Calculated properties

Task: estimate the PW6B95-D3(BJ)//ωB97X-D3(BJ) result for the gas-phase reaction of Ir(acac)(cod) with CH3CH2I to give Ir(C2H5)(acac)(cod)I (acac: acetylacetonate, cod: 1,5-cyclooctadiene) (remark: the same calculation in ωB97M-V missed its lab check on activation energies; backside and radical paths weren't searched).
Answer: ΔH‡ (298 K, singlet path, vs. separated reactants) 119.1 kJ mol⁻¹